Computed values

Task: estimate the LAK on r²SCAN geometries result for an O atom (neighbours Ga at 1.81 Å (which has 3 O), In at 2.16 Å (5 O), In at 2.18 Å (6 O); 3.17 Å from the defect) at an O vacancy (charge +1; the missing O was bonded to 3 In and 1 Ga; nearest metals In at 1.8 Å, Ga at 2.0 Å, In at 2.5 Å, In at 2.6 Å and Zn at 3.2 Å) in InGaZnO4 (amorphous, low density, 5.53 g/cm³) (remark: not checked against measurements; a learned potential made the glass; this form is never the stable one in HSE06).
Answer: isotropic ¹⁷O hyperfine coupling -34.1 MHz, principal ¹⁷O hyperfine value (smallest in size) -22.7 MHz, principal ¹⁷O hyperfine value (middle in size) -23.0 MHz and principal ¹⁷O hyperfine value (largest in size) -56.5 MHz